the reaction Al(C2H5)(hfac)* → Al(C2H5)* + hfac* on Al/Cu-terminated η2-CuAl(001) (axes b < c < a) (hfac: hexafluoroacetylacetonate) was studied in harmonic transition-state theory on optB88-vdW//rev-vdW-DF2 (remark: the same calculation in rev-vdW-DF2 missed its lab check on barriers; only an estimate, as no saddle converged; further bonds break past the saddle), where its log10 of the forward rate constant in s⁻¹ (200 °C) equals -3.9, its log10 of the forward rate constant in s⁻¹ (300 °C) equals -0.7, its log10 of the forward rate constant in s⁻¹ (400 °C) equals 1.5 and its log10 of the backward rate constant in s⁻¹ (300 °C, per site at unit coverages) equals 8.1. Within harmonic transition-state theory on RPBE//rev-vdW-DF2, the SiH3CH3* → CH3* + SiH3* step on Si-terminated CoSi2(111) already holding 1.8 PF3* per nm² (lateral cell area: 1.12 nm²) is found to have a log10 of the backward rate constant in s⁻¹ (300 °C, per site at unit coverages) of -6.1 and a log10 of the reaction probability per collision from the gas (300 °C, if the layer doesn't block it) of -21.1. Within HSE06 on r²SCAN geometries, an O atom (bonded to 4 Ga; to 3 Ga without the defect; 2.94 Å from the defect) at an O vacancy with one H 2.9 Å away (charge -1; as H on metal; the missing O was bonded to 3 Ga; the metals nearest to the vacant site are Ga at 1.6 Å, Ga at 1.6 Å, Ga at 2.1 Å, Ga at 3.4 Å and Ga at 3.4 Å) in amorphous gallium-zinc oxide (5:1 Ga:Zn) (remark: such values missed their lab check; a learned potential made the glass; metals trap two of the electrons; the sign means little, as η is near 1) is found to have a quadrupole coupling C_Q of ¹⁷O of 2.57 MHz. A complex of a Be interstitial defect and an Al-on-Ga substitution in GaN (charge +2, Cs symmetry, local vibrational mode: the 2nd highest of 10 found about its light atoms) was studied in PBEsol at r²SCAN's lattice (remark: further local modes may be missing), where its harmonic wavenumber equals 809 cm-1. Within r²SCAN+rVV10, near-interface trivalent silicon (two Si back bonds, one O back bond), Al2O3 on Si(001) (0.6 Å into the Si from interface 1, the upper (001) face of Si against Al2O3, total charge 0, reaction: Si-H + NH3 → Si-NH2 + H2) (remark: one path at one site in one model; the bonds that change differ from those named; not checked against measurements) is found to have an energy of the initial state relative to the neutral passivated site alone and NH3 in the gas of -0.10 eV and an energy of the transition state relative to the neutral passivated site alone and NH3 in the gas of 0.90 eV. The etch step (*C)Si(OH)3 + H2O(g) → *CH + Si(OH)4(g) (H2O breaking the last Si-C back bond; once the site has reacted with 2 H2O) on H-covered 4H-SiC(0001) with one adatom bound to each topmost Si (0.98 nm² slab model) was studied in transition-state theory on RPBE//r²SCAN+rVV10 (remark: r2SCAN+rVV10 missed its lab check on barriers; on the hexagonally stacked one of this polytype's two terraces), where its log10 of the rate of crossing the barrier in s⁻¹ (from the gas at 1 Torr, per free site, 25 °C) equals -21.9, its log10 of the rate of crossing the barrier in s⁻¹ (from the gas at 1 Torr, per free site, 250 °C) equals -11.6, its log10 of the rate of crossing the barrier in s⁻¹ (from the gas at 1 Torr, per free site, 600 °C) equals -6.0 and its log10 of the rate constant of crossing the barrier in s⁻¹ (from the adsorbed state, 25 °C) equals -13.8. An ordered monolayer of the alcohol C4H10O (R-OH → RO* + H*, R = butyl, H* on a surface anion) on bare wurtzite ZnO(10-10) (3.98 molecules per nm², 2 per cell) was studied in rev-vdW-DF2 (remark: this kind of calculation missed its lab check; protons moved, so the layer isn't quite the equation's product), where its monolayer thickness (from the uncoated surface's top atom to the molecules', not counting H) equals 4.5 Å. carbon on the oxygen site near the interface of a-Al2O3 on a-InGaZnO4 (z = 1.2 Å into amorphous InGaZnO4, with z = 0 at interface 1) was studied in r2SCAN (remark: one site in one model; one charge is only metastable; the glass itself may hold the carrier; includes a wider rearrangement of the stack; an unsure charge correction; its depth differs with its charge; the same calculation in HSE06 missed its lab check), where its transition level above valence band of amorphous InGaZnO4 (+6/+4) equals 1.59 eV. One C atom captured by the Si monovacancy in hexagonal Ti5Si3 (P63/mcm, No. 193) (C in 6-fold Ti coordination) was studied in r2SCAN (remark: not checked against measurements), where its binding energy of interstitial C to the vacancy (positive if they attract, without zero-point energy) equals 0.28 eV and its binding energy of interstitial C to the vacancy (positive if they attract, with zero-point energy) equals 0.28 eV. Within B3LYP-D4/C-PCM with no outer waters, [Ti(C6H4O2)2(OH)(H2O)]⁻(aq) (distorted octahedral, singlet, ligand bound by 4 phenolic O; ligand, in any protonation state: catecholate) is found to have a highest harmonic wavenumber of 3826 cm-1. A K-on-Al substitution in monoclinic Al3YN4 (Cm, No. 8) (atomically ordered alloy, substitution at the 2a Wyckoff site, 4 neighbouring N atoms, average site–N distance 1.95 Å) was studied in DD-RSH-CAM, where its emission width at 300 K (electron capture at charge -1) equals 0.62 eV. The band of the umbrella of CH3 bonded to Si (3 modes per cell) at the reacting site before the step O-SiMe3* + ZnEt2 → O-ZnEt* + SiMe3Et (earlier: SiMe3(NMe2) binds at O-H and loses NMe2 as HNMe2) on low-cristobalite SiO2(101) (single-silanol coverage: 4.9 nm⁻²) (A_cell = 1.6 nm²) was studied in PBEsol (remark: such values missed their lab check in r2SCAN+rVV10), where its harmonic wavenumber (intensity-weighted mean) equals 1216 cm-1. CoCp(CO)2 adsorbed on Si0.5Ge0.5(100), with OH on each dimer's Si and H on its Ge, on alternate sides of the row (associative (non-dissociative) adsorption at 0.82 nm⁻²) was studied in RPBE-D3//r²SCAN+rVV10 (remark: not checked against measurements; one random arrangement of the alloy), where its adsorption energy (negative if bound) equals -0.65 eV. Within RPBE on r²SCAN geometries, a vanadium-on-Al substitution in cubic AlRu (Pm-3m, No. 221) (chemical potentials bounded by the elemental phases or spontaneous vacancy formation, competing compounds not considered) (remark: not checked against measurements) is found to have a solution energy (Ru-rich, V from bulk V) of -1.28 eV and a solution energy (Al-rich, V from bulk V) of -0.01 eV. an Ga3≡As• dangling bond near the HfO2/GaAs(110) interface (1.2 Å into the GaAs from interface 2, the lower (110) face of GaAs against HfO2, total charge 0, reaction: As• + NH3 → As-NH2 + H) was studied in HISS (remark: one path at one site in one model; the released atom ends up bonded, not free; not checked against measurements), where its forward barrier equals 2.48 eV, its reverse barrier equals 0.33 eV and its reaction energy (final less initial state) equals 2.15 eV. Within RPBE, 2-atom Mg cluster on the Al(111) surface (unreacted adsorbed state) (remark: the same calculation in r2SCAN+rVV10 missed its lab check) is found to have an energy of the heaped or upright form less the flat-lying form of 0.75 eV. Within HSE06, a Mg interstitial defect in cubic ordered ZnSe0.25S0.75 (P-43m, No. 215) (atomically ordered alloy) (remark: a lower state may be missing; a further charge may be stable; this method missed its lab check) is found to have a highest stable charge of 2 e. A complex of a La-on-Zr substitution and an Al-on-Zr substitution in m-ZrO2 (charge -1, spin 1/2, about C1 symmetry, nucleus: O with 1 Al at 1.88 Å, 1 O at 2.12 Å, 1 Zr at 2.15 Å and 1 La at 2.50 Å, with the most spin) was studied in DD-PBE0 on HSE06 geometries (remark: this charge is never the stable one), where its isotropic ¹⁷O hyperfine coupling a equals -63.3 MHz, its axial ¹⁷O hyperfine coupling b (A∥ = a + 2b) equals -79.5 MHz, its quadrupole coupling eQVzz/h of ¹⁷O equals -7.66 MHz and its net spin on the atom (in its Voronoi cell) equals 0.495 electrons. Within r2SCAN, a Zn atom (bonded to 4 O; 3.50 Å from the defect) at interstitial H (charge -1; as a hydroxyl; nearest metals Zn at 2.4 Å, Ga at 2.4 Å, Zn at 2.5 Å, Zn at 2.6 Å and Ga at 2.6 Å) in amorphous In-Ga-Zn oxide (In:Ga:Zn = 1:3:6) (remark: such values missed their lab check; a learned potential made the glass; metals trap two of the electrons, and in HSE06 such forms are almost never as stable as charge +1; includes a lasting rearrangement of the glass) is found to have a quadrupole coupling C_Q of ⁶⁷Zn of 33.4 MHz and a field-gradient asymmetry η of 0.63. Within r2SCAN, interstitial Pt in ZrSi2 (Cmcm) (remark: not checked against measurements) is found to have a solution energy (against bulk Pt) of -0.71 eV. Within LDA, TiO2:P,N (rutile, 1 P_Ti + 1 N_O in 16 f.u.) (lowest-energy configuration found, relaxed to zero stress, space group Cm, parent rutile axes with a ≤ b) (remark: the same calculation in PBEsol on the r2SCAN+rVV10 structure missed its lab check; the rutile cell is partly reconstructed; the rutile cell can't hold a distortion that may lower it) is found to have an optical permittivity along a of 6.67, an optical permittivity along b of 6.62 and an optical permittivity along c of 7.92. Within LAK on r²SCAN geometries, an O atom (bonded to 4 Ga; 3.28 Å from the defect) at interstitial H (charge -1; as H on metal; nearest metals Ga at 1.9 Å, In at 1.9 Å, Ga at 3.0 Å, Ga at 3.2 Å and Ga at 3.5 Å) in amorphous indium-gallium oxide (1:5 In:Ga) (remark: such values missed their lab check; a learned potential made the glass; usually not the lowest form at this charge; the sign means little, as η is near 1) is found to have a quadrupole coupling C_Q of ¹⁷O of 3.13 MHz. An Os-on-Ti substitution in tetragonal TiSrO3 (I4/mcm, No. 140) (total magnetization (μB): 1 for q = +3, 2 for q = +2) was studied in r2SCAN (remark: depends on the cell's size; may include a distortion of the host itself), where its mass-weighted displacement ΔQ between the charge states (+3/+2) equals 1.62 amu^½ Å and its largest displacement of an atom between the charge states (+3/+2) equals 0.07 Å. Within r²SCAN+rVV10, the reaction Ge-O + NH3 → Ge-NH2 + H-O of one molecule with one Ge-O bond in amorphous GeO2 (at one 1.77 Å bond picked for a low transition state, with the attacked Ge bonded to 4 O, and the leaving O to 2 Ge at an angle of 114° to the bond, before the molecule comes) (remark: a learned potential made the glass) is found to have a Bader charge of the attacked Ge of 2.50 e and a Bader charge of the leaving O of -1.21 e.